Computed values

Formula	Symmetry	System	Theory	Remark	Result
CaMnF₆	No. 12	(100)-oriented surface, film thickness 3.9 Å	optPBE-vdW	doubtful: it includes the strain energy of another functional's geometry	surface formation energy 0.45 J/m²
KNaAuAsO₄	No. 82	-	DFT (PBEsol)	doubtful: the gap is so narrow that the bands may be inverted	hole conductivity effective mass (directional harmonic mean) 2.722 m₀
Sc4PtNi2Au	R-3m	(10-10) surface, 3.9 Å film	r2SCAN+rVV10	doubtful: it includes the strain energy of another functional's geometry	surface formation energy 1.70 J/m²
Cd₅ZnS₃Se₃	No. 146	point defect V_Cd (q = 0) (site 1 of 3), 24-atom cell, chemical potentials of the pure elements	MS1	doubtful: it includes the strain energy of another functional's geometry	formation energy E_f 3.37 eV
TaNb₁₄Rh	No. 123	point defect V_Nb (q = 0) (site 2 of 5), calculated in a cell of 32 atoms	DFT (PBEsol)	-	N(E) within ~0.4 eV of EF 1.013 states/eV per atom
IrCo₂Al	No. 123	(110)-oriented surface, film thickness 7.4 Å	hybrid DFT (HSE06)	-	net magnetization 1.08 Bohr magnetons per atom
Mo₂Rh₂Pt₅	No. 12	(100)-oriented surface, film thickness 12.4 Å	DFT (r2SCAN)	-	surface formation energy 2.29 J/m²
YCu₃Al₂	No. 191	point defect Yᵢ (q = 0), 54-atom cell, chemical potentials of the pure elements	DFT (PBEsol)	-	formation energy E_f 1.15 eV